First-principles data

compound, space group, system, lab value, method, remark, result
VMoSe2Te2, "Pm, no. 6", "sheet, 2L", -, v2-sregTM, -, N(E) within ~0.2 eV of E_F 0.464 states/eV per atom; spin polarization near E_F -38.52 %; maximum atom-resolved spin moment 0.799 μB
AgPdV2S4, "P-3m1, no. 164", -, -, PBEsol, -, elastic stiffness c33 404.3 GPa; elastic stiffness c44 23.23 GPa; Voigt-Reuss-Hill Poisson ratio ν_VRH 0.313; polycrystalline longitudinal sound velocity 5.597 km s⁻¹; shear sound speed (polycrystalline) 2.918 km s⁻¹; Debye temperature from elastic constants 387.7 K
MoV7, "R-3m, no. 166", "point defect Ti(Mo), substitution level 1/4", -, PBEsol, -, substitution energy E_sub 0.47 eV
VMgO3(010), "Cmcm, no. 63", 10.1 Å thin film, -, PBEsol, -, electron affinity (EA) 3.67 eV
Al2W, "Fmmm, no. 69", -, -, PET-OMAD-S (machine-learned potential), -, mean atomic volume 15.0 Å3/atom
CsRbAgP, Ama2, -, -, HSE06, -, G_H 7.23 GPa; Young's modulus E in the Hill approximation 19.24 GPa; Voigt-Reuss-Hill Poisson ratio ν_VRH 0.331; polycrystalline longitudinal sound velocity 2.558 km s⁻¹; shear sound speed (polycrystalline) 1.285 km s⁻¹; Debye temperature from elastic constants 132.6 K
CuNbHfSi2, "C2/m, no. 12", "point defect W(Nb), substitution level 1/6", -, r2SCAN, -, N(E) within ~0.4 eV of E_F 0.277 states/eV per atom
Sn2Sc5Sb, "I4/mcm, no. 140", -, -, BLYP, "doubtful: the average over energy may be far from the value at the Fermi level itself, and can even change the other way", N(E) within ~0.4 eV of E_F 1.193 states/eV per atom
HfZrSnS6, R3, "sheet, 1 layer", -, r2SCAN+D3(BJ), -, enthalpy of formation -1.32 eV per atom
GaInSe2, "P-6m2, no. 187", "neutral point defect Vac(In) (next to 1 In and 3 Se), cell size N_atoms = 48", -, optPBE-vdW, -, theoretical E_gap (HOMO-LUMO) 0.000 eV
NaCsPH, "P3m1, no. 156", "point defect Ge(P), 16.7% Ge doping", -, AM05, -, total spin magnetic moment of the cell 1 μB; maximum atom-resolved spin moment 0.563 μB
Ca2Pt2Pd2P3, I-4m2, "neutral P vacancy (5-fold site), 36-atom cell", -, HISS, -, N(E) within ~0.4 eV of E_F 0.291 states/eV per atom
Sc2Se(10-11), "P63/mmc, no. 194", 8.9 Å thin film, -, HSE06, -, theoretical E_gap 0.00 eV
H2VSeO5, "P-1, no. 2", "point defect S(O) (next to 1 Se and 2 V), substitution level 1/20", -, mTASK, -, total spin magnetic moment of the cell 4 μB; maximum atom-resolved spin moment 1.323 μB
CsTlCl2, R3m, -, -, r2SCAN+SOC, -, theoretical widest DOS gap near the Fermi level E_F 3.790 eV; theoretical E_gap (HOMO-LUMO) 3.790 eV
Ga4MgSr, "P-6m2, no. 187", -, -, PBEsol, -, lowest optical-branch frequency at the BZ center (negative for an imaginary mode) 69.86 1/cm
VHfO4, "C2/m, no. 12", -, -, r2SCAN, -, a 12.70 Å; b-axis length 3.855 Å; cell length c 6.657 Å
Zn2PdCo(110), "P4/mmm, no. 123", 8.2 Å thin film, -, r2SCAN, -, work function 4.39 eV
Zn3STe2, "Imm2, no. 44", -, -, PBEsol, -, G_H 26.99 GPa; Young's modulus E in the Hill approximation 69.99 GPa; Voigt-Reuss-Hill Poisson ratio ν_VRH 0.297; polycrystalline longitudinal sound velocity 4.153 km s⁻¹; shear sound speed (polycrystalline) 2.233 km s⁻¹
bridgmanite (MgSiO3), "Pnma, no. 62", -, "MgSiO3 (enstatite, Pbca): band gap 8.8 eV (300 K, normal-incidence specular reflectance)", TASK, -, theoretical widest DOS gap near the Fermi level E_F 8.506 eV; theoretical E_gap (HOMO-LUMO) 8.506 eV
AlPdLu, "P31m, no. 157", -, -, PBEsol, -, N(E) within ~0.4 eV of E_F 0.615 states/eV per atom
PtAl3, Pnma, "(100) surface, 10.2 Å film", -, HSE12s, -, N(E) within ~0.2 eV of E_F 0.323 states/eV per atom
ZnSr2GeN(010), "P21/m, no. 11", 9.4 Å thin film, -, r2SCAN, -, surface formation energy 0.96 J/m^2
PbCdZn2Se4, I-4, "(100) surface, 12.2 Å film", -, HSE06, "doubtful: the cells may differ in a second way, such as a distortion that only some of them made, so their differences needn't come from the stated change", surface formation energy 0.52 J/m^2
CdNa2GeO4, "I-4, no. 82", -, -, r2SCAN, -, a 5.131 Å; cell length c 8.813 Å
Pd9TaMg2, "P4/mmm, no. 123", "point defect In(Mg), substitution level 1/8", -, r2SCAN, -, N(E) within ~0.4 eV of E_F 0.621 states/eV per atom
In2BiSbTe6, -, "neutral point defect Vac(Te) (site 1 of 6) in a sheet, cell size N_atoms = 20", -, HSE06, -, theoretical widest DOS gap near the Fermi level E_F 1.121 eV; theoretical E_gap (HOMO-LUMO) 1.121 eV
PdBaP, "I41md, no. 109", -, -, r2SCAN+SOC, -, mean atomic volume 24.1 Å3/atom
Pt3TeS2Se3, "P3m1, no. 156", "neutral point defect Se(i), 36-atom cell, μ_i = μ_i(pure element)", -, HSE06+D3(BJ), doubtful: it includes the strain energy of another functional's geometry, energy of formation 1.25 eV
Y4PdCu2Zn, -, "(11-20) film, about 7 Å thick ({110} on the underlying cubic axes), with Ag for the outermost Cu", -, PBEsol, -, average nearest-neighbor distance ⟨d_NN⟩ 2.911 Å; thickness excluding van der Waals radii 4.989 Å; d_NN between a substituted site and the rest of the film 2.913 Å
Al2Ru3Mo, "Cmmm, no. 65", -, -, rev-vdW-DF2, -, N(E) within ~0.4 eV of E_F 0.397 states/eV per atom
PtZrSSe3, "Pm, no. 6", "neutral point defect Pt(Zr), 24-atom cell, μ_i = μ_i(pure element)", -, LDA, doubtful: it includes the strain energy of another functional's geometry, energy of formation 3.40 eV